When a surface Si atom (bonded to 4 Ni and Si, and to Al of the adsorbate; 0.1 Å above the adsorbate-free surface's top heavy atom) beside reacted AlH3(NMe3) (split into C3H11AlN (on Ni and Si) and H (on Si)) on bare, unpassivated NiSi(010) (space group No. 62, Pnma setting, b shortest) (coverage = 0.89/nm2) is calculated with RPBE ΔSCF on r²SCAN+rVV10 geometries (remark: its lab check passed, but had no case like this; the thin slab distorts; the surface is metastable, as it has a lower form; other products may be lower), the silicon 2p3/2 electron binding energy below the Fermi level after calibration against a single experimental peak is 98.99 eV and the Si 2p3/2 binding energy shift relative to the substrate peak is -0.69 eV.
We ran PBEsol ΔSCF on r²SCAN+rVV10 geometries on a Si atom (in C6H14NSi; bonded to N, and to O and 2 Ir of the surface) of reacted SiH3(NiPr2) (split into C6H14NSi (on Ir and O), 2 × H (on Ir) and OH (with O from the slab, with no bond to the surface)) on Ir(111)-(2×2) with 0.25 ML of O in fcc sites (coverage = 0.98/nm2) (remark: its lab check passed, but had no case like this; other products may be lower) and found that its silicon 2p3/2 electron binding energy below the Fermi level after calibration against a single experimental peak is 100.52 eV.
When a Si atom (bonded to N and 3 C; one of 2 alike) of intact adsorbed SiMe3(NHSiMe3) on Si(100)-p(2×2) (clean, buckled dimers) (coverage = 0.85/nm2) is calculated with r²SCAN ΔSCF on r²SCAN+rVV10 geometries (remark: its lab check passed, but had no case like this; at best metastable, as a reacted form is lower), the Si 2p3/2 BE (vs. E_vac of the adsorbate-free surface, one-point calibration to experiment) is 106.67 eV, the Si 2p3/2 binding energy shift relative to the substrate peak is 2.43 eV, the initial-state component of the Si 2p3/2 binding energy shift with respect to the substrate line is 0.88 eV and the Si 2p3/2 core-level shift from the substrate line (final-state part only) is 1.55 eV.
When a Si atom (bonded to O and 3 C) of intact adsorbed SiMe3(OMe) on SiO2 (amorphous, dried, strained and exposed Si, free OH: 1.4/nm²) (coverage = 0.69/nm2) is calculated with PBEsol ΔSCF on r²SCAN+rVV10 geometries (remark: its lab check passed, but had no case like this; one small patch, and a learned potential made the glass; the surface is metastable, as it has a lower form), the Si 2p3/2 BE (vs. E_vac of the adsorbate-free surface, one-point calibration to experiment) is 107.75 eV and the Si 2p3/2 binding energy shift relative to the substrate peak is -0.82 eV.